Computed values

Formula  System  Theory  Remark  Reaction energy per molecule (from the uncoated surface and the gas, negative if favourable) [eV]
HfO₂(001) (monoclinic, clean surface)  ordered monolayer of the phosphonic acid C4H11O3P (R-PO(OH)2 → RPO3H* + H*, R = butyl, H* on a surface anion), molecules packed at 3.79 per nm², 1 to a cell  optB88-vdW on rev-vdW-DF2 geometries  not checked against measurements; includes a rearrangement of the surface  -3.89